DFT results

HSE run on tetragonal TbCuAsO (space group P4/nmm) finished: average volume per atom = 16.5 A^3/atom
r²SCAN run on hexagonal Sc2Ga (space group P6_3/mmc), without spin polarization finished: average volume per atom = 20.3 A^3/atom
r²SCAN run on Sr2PaF11 (space group Ibam) finished: average volume per atom = 19.1 A^3/atom
r²SCAN run on monoclinic Mg4Cu (space group C2/m) finished: average volume per atom = 20.1 A^3/atom